Compound & Space group & Case & Theory & Remark & Formation energy E$_{f}$ [eV] \\
\hline
Ba3Nb2S7 & I4/mmm & neutral S vacancy (site 1 of 3), 24-atom cell, from the pure elements & HSE06 & doubtful: it includes the strain energy of another functional's geometry & 2.6 \\